With PBEsol on HSE06 geometries, we obtain for a Ge dangling bond (backed by three Ge) (charge 0; spin moment 1 μB; 0.4 Å into the Ge from the interface; nearest its centre are Ge at 0.0 Å, Ge at 2.5 Å and Ge at 2.5 Å) in a stack of HfO2 on Ge(001) (remark: atoms' shifts narrowly missed their lab check; one small model of the interface; includes a wider rearrangement of the stack) an average initial-state Ge 2p BE shift due to the defect for 2 atoms 4.1 Å from its center of -0.03 eV and a Ge 2p ΔBE due to the defect (initial state, single atom, r = 4.2 Å from the defect centre) of 0.02 eV.